First-principles data

| Crystal | Space group | System | Method | Result | lab value |
|---|---|---|---|---|---|
| ordered Mg0.5Zn0.5O | Cm | - | GGA-PBE | lattice constant a 11.87 Å; lattice constant b 3.303 Å; lattice constant c 5.677 Å; density 4.117 g/cm³; mean distance to the nearest neighbour 1.989 Å; β of the conventional cell 118.1 ° | - |
| Ti2Ag | I4/mmm | - | GGA-PBEsol | lattice constant a 2.899 Å; lattice constant c 11.88 Å; density 6.774 g/cm³; mean distance to the nearest neighbour 2.810 Å; shortest distance from Ag to its first shell of neighbours 2.891 Å; longest distance from Ag to its first shell of neighbours 2.899 Å | a = 2.95 Å (MoSi2 type (C11b)) |
| rhombohedral BiFeO3 | R3c | - | r²SCAN | lattice constant a 5.574 Å; lattice constant c 13.84 Å; density 8.368 g/cm³; mean distance to the nearest neighbour 2.015 Å | a = 5.579, c = 13.872 Å (rhombohedral, ceramic, traces of Bi2Fe4O9, XRD Rietveld refinement), density = 8.37 g/cm³ |
| NaLaHfSnO6 | I-4 | uniaxially strained by +0.8% along [110] | r²SCAN | lattice constant a 5.662 Å; lattice constant c 8.167 Å; density 7.042 g/cm³; mean distance to the nearest neighbour 2.148 Å; shortest distance from La to its first shell of neighbours 2.468 Å; longest distance from La to its first shell of neighbours 2.469 Å | - |
| Sr2HfTiO6 | Amm2 | biaxially strained by +2% in the (001) plane | GGA-PBEsol | lattice constant a 8.079 Å; lattice constant b 5.809 Å; lattice constant c 5.653 Å; density 6.229 g/cm³; mean distance to the nearest neighbour 2.085 Å; shortest distance from Ti to its first shell of neighbours 1.869 Å | - |
| Mn2IrC2 | Cmcm | - | GGA-PBE | lattice constant a 2.726 Å; lattice constant b 10.26 Å; lattice constant c 14.97 Å | - |
| FeC2N2S2 | P-1 | +0.8% biaxial strain in the (001) plane | rVV10 | lattice constant a 3.693 Å; lattice constant b 5.477 Å; lattice constant c 5.822 Å; density 2.585 g/cm³; mean distance to the nearest neighbour 1.419 Å; shortest distance from C to its first shell of neighbours 1.176 Å | - |
| ordered Zr0.5Ti0.5Si | Pmn21 | biaxially strained by -2.4% in the (001) plane | GGA-PBE | lattice constant a 3.638 Å; lattice constant b 6.609 Å; lattice constant c 5.250 Å; density 5.138 g/cm³; mean distance to the nearest neighbour 2.509 Å; shortest distance from Zr to its first shell of neighbours 2.683 Å | - |
| InGaO3 | R-3 | -0.5% uniaxial strain along [1-100] | GGA-PBEsol | lattice constant a 5.225 Å; lattice constant c 14.13 Å; density 6.907 g/cm³; mean distance to the nearest neighbour 1.986 Å; shortest distance from In to its first shell of neighbours 2.107 Å; longest distance from In to its first shell of neighbours 2.280 Å | - |
| KBiNb2O6 | P4/mmm | at 10 GPa | GGA-PBE | lattice constant a 3.970 Å; lattice constant c 8.015 Å; density 6.965 g/cm³; mean distance to the nearest neighbour 2.148 Å; shortest distance from Bi to its first shell of neighbours 2.800 Å; longest distance from Bi to its first shell of neighbours 2.807 Å | - |
| NiAs-type MnSe | - | biaxially strained by +2% in the (0001) plane | GGA-PBE | lattice constant a 3.860 Å; lattice constant c 6.069 Å; density 5.678 g/cm³; mean distance to the nearest neighbour 2.696 Å; shortest distance from Mn to its first shell of neighbours 2.696 Å; longest distance from Mn to its first shell of neighbours 2.696 Å | unstrained MnSe (Fm-3m): density = 5.45 g/cm³; unstrained MnSe (NiAs type, P63/mmc): a = 3.87, c = 6.3 Å (powder, 4.2 K, neutron diffraction) |
| NbO | Pm-3m | - | GGA-PBEsol | lattice constant a 4.191 Å; density 7.369 g/cm³; mean distance to the nearest neighbour 2.096 Å; shortest distance from Nb to its first shell of neighbours 2.096 Å; longest distance from Nb to its first shell of neighbours 2.096 Å | a = 4.211 Å (cubic), density = 7.3 g/cm³ (cubic, theoretical density) |
| Na2FeCdAs2 | P-4m2 | ↑↓↑↓ spin stacking of (001) planes | GGA-PBEsol | lattice constant a 4.151 Å; lattice constant c 7.195 Å; density 4.878 g/cm³; mean distance to the nearest neighbour 2.765 Å | - |
| MnSiSb2 | P3m1 | biaxially strained by +1.5% in the (0001) plane | DFT-LDA | lattice constant a 4.011 Å; lattice constant c 7.414 Å; density 5.250 g/cm³; mean distance to the nearest neighbour 2.562 Å; shortest distance from Mn to its first shell of neighbours 2.549 Å; longest distance from Mn to its first shell of neighbours 2.560 Å | - |
| Mo2CoNiP2 | P-62m | - | GGA-PBE | lattice constant a 5.808 Å; lattice constant c 7.562 Å; density 8.376 g/cm³; mean distance to the nearest neighbour 2.284 Å; shortest distance from Ni to its first shell of neighbours 2.212 Å; longest distance from Ni to its first shell of neighbours 2.821 Å | - |
| Ir2Si | P63/mmc | pressure: 5 GPa | r²SCAN | lattice constant a 4.144 Å; lattice constant c 5.423 Å; density 16.98 g/cm³; mean distance to the nearest neighbour 2.499 Å; shortest distance from Si to its first shell of neighbours 2.393 Å; longest distance from Si to its first shell of neighbours 2.393 Å | Ir2Si (Pnma) at ambient pressure: density = 17.066 g/cm³ (X-ray) |